* AlNaCs2P2 (Ibam, no. 72): r2SCAN+rVV10 mean Bader charge (Cs) 0.69 e, mean Bader charge (Na) 0.80 e, mean Bader charge (Al) 2.08 e, mean Bader charge (P) -2.13 e
* FeNb2Si2 (C2/m, no. 12): r²SCAN mean Bader charge (Nb) 1.04 e, mean Bader charge (Fe) -0.61 e, mean Bader charge (Si) -0.74 e
* H7IO10S (P-1, no. 2): r2SCAN+rVV10 mean Bader charge (H) 0.66 e, mean Bader charge (S) 4.06 e, mean Bader charge (I) 3.69 e, mean Bader charge (O) -1.24 e
* ZnSrC (C2/m, no. 12): r²SCAN mean Bader charge (Sr) 1.47 e, mean Bader charge (Zn) -0.61 e, mean Bader charge (C) -0.86 e